A defect pair of N substituting for O and Zn substituting for Sn (N_O–Zn_Sn) in rutile tin(IV) oxide in P42/mnm, tetragonal (charge +2, spin 1/2, about C1 symmetry, nucleus: Sn with 6 O at 2.02 to 2.14 Å, 3.18 Å from the atom with the most spin) was studied in PBEsol on HSE06 geometries, where its net spin on the atom (in its Voronoi cell) equals 0.001 electrons.
Fe_i diffusion in periclase (magnesium monoxide) (path: the lowest for long-range travel, charge 0) was studied in r2SCAN meta-GGA (remark: a rival form or path lies close; the supercell may bias an open shell's anisotropy; a doubtful electronic state; it may have changed its form; not checked against measurements), where its migration barrier at +2% biaxial strain in the (001) plane in the most favourable orientation equals 0.317 eV and its migration barrier at +1% strain under uniaxial stress along [110] in the most favourable orientation equals 0.235 eV.
Within r2SCAN+rVV10, a shorted FeCAP made of (111)-oriented Pca21 ZrO2 and Ru(0001) electrodes (10 cation planes thick, hcp Ru strained to fit the film, abrupt single-domain model, polarization counted from cubic fluorite, planes counted from the interface that the polarization points away from) (remark: not checked against measurements) is found to have a mean cation Bader charge in cation plane 7 of 2.68 e, a mean cation Bader charge in cation plane 8 of 2.68 e, a mean cation Bader charge in cation plane 9 of 2.68 e and a mean cation Bader charge in cation plane 10 of 2.52 e.
gaseous CoCp (name: (cyclopentadienyl)cobalt) was studied in binary-encounter-Bethe (BEB) theory on G0W0 levels//ωB97X-D3(BJ) (remark: not checked against measurements), where its electron-impact ionization rate coefficient (Maxwellian electrons, kT = 2 eV) equals 1.2e-15 m³/s, its electron-impact ionization rate coefficient (Maxwellian electrons, kT = 3 eV) equals 6.5e-15 m³/s, its electron-impact ionization rate coefficient (Maxwellian electrons, kT = 5 eV) equals 3.1e-14 m³/s and its electron-impact ionization rate coefficient (Maxwellian electrons, kT = 10 eV) equals 1.3e-13 m³/s.
Within optB88-vdW//rev-vdW-DF2, the elementary step SiH3Cl* → SiH2Cl* + H* over Ni/Si-terminated NiSi(111) with 7.8 Ni adatoms per nm² (1.16 nm² cell) (remark: the same calculation in rev-vdW-DF2 missed its lab check on clean surfaces' barriers; an adsorbed state may be short-lived; the saddle is mainly another motion than the bond's breaking) is found to have a reverse activation barrier from the separately adsorbed products of 0.97 eV.
Within rev-vdW-DF2, the dissociation of adsorbed SiI3 into adsorbed SiI2 and I on Si/Ti-terminated C54 TiSi2(131) (a < b < c setting) (remark: this method missed its lab check) is found to have an activation barrier from the adsorbed reactant of 0.03 eV.
Within r2SCAN meta-GGA, a defect pair of Mg substituting for Si and the Li interstitial (Mg_Si–Li_i) in alpha-quartz silicon(IV) oxide (net spin 2 μB at charge +1 and 1 μB at charge 0) (remark: the spin is unsure) is found to have a mass-weighted displacement ΔQ between the charge states (+1/0) of 1.32 amu^½ Å and a largest displacement of an atom between the charge states (+1/0) of 0.09 Å.
the reaction SiHCl3* → SiCl3* + H* on Si-terminated PtSi(011) (axes b < a < c) precovered with 3.8 CH3 per nm² (1.58 nm² cell) was studied in optB88-vdW//rev-vdW-DF2 (remark: the same calculation in rev-vdW-DF2 missed its lab check on clean surfaces' barriers), where its activation barrier from the adsorbed reactant equals 0.24 eV, its energy of the transition state relative to the gas-phase reactant equals -0.37 eV and its energy of the transition state less that on the clean surface, both relative to the gas equals -0.26 eV.
Fe_6 cluster adsorbed on Co(0001) (lowest form found, unreacted with the surface) was studied in RPBE (remark: the same calculation in r2SCAN+rVV10 missed its lab check), where its binding energy per atom against isolated adatoms (positive if bound) equals 0.31 eV, its energy to detach one atom as an isolated adatom equals 0.43 eV, its energy per atom relative to the bulk metal equals 0.53 eV, its binding energy per atom against free atoms (positive if bound) equals 3.74 eV, its energy to split into adsorbed clusters of 4 and 2 atoms equals 0.76 eV and its energy to split into adsorbed clusters of 3 and 3 atoms equals 0.71 eV.
Within PBE0-D3(BJ)//ωB97X-D3(BJ), the gas-phase reaction of the N,N'-dimethylacetamidinate complex Ir(Me-amd)(CO)2 with HCl to form IrCl(CO)2 and N,N'-dimethylacetamidine (HMe-amd: N,N'-dimethylacetamidine, Me-amd: N,N'-dimethylacetamidinate) (remark: the same calculation in ωB97M-V missed its lab check on activation energies; the saddle lies below the separated products) is found to have an activation enthalpy at 298 K (from separated reactants, singlet path) of -6.1 kJ/mol.
A C atom (in C4O4W; bonded to O and W) of the adsorbed product of the step W(CO)5* → W(CO)4* + CO* (earlier: W(CO)6 dissociates at its bond to CO) on Ta(110) (clean surface) (coverage 0.81 per nm²) was studied in RPBE ΔSCF on r2SCAN+rVV10 geometries (remark: its lab check passed, but had no case like this; the product may have lower forms), where its core-level C 1s binding energy (from the Fermi level, calibrated to one measured line) equals 285.27 eV.
Within RPBE//r2SCAN+rVV10, the etch step (*Ge)2(*GeH)Ge(NH2) + H2O(g) → (*Ge)2Ge(NH2)(OH) + *GeH2 (H2O breaking the Ge-Ge dimer bond) on dimerized Ge(100)-(2×1) with one terminal Ge-H bond per dimer atom (1.28 nm² cell) (remark: not checked against measurements) is found to have an adsorption energy before reaction (negative if bound) of -0.07 eV and a reaction energy (from the separated reactants to the product) of 0.50 eV.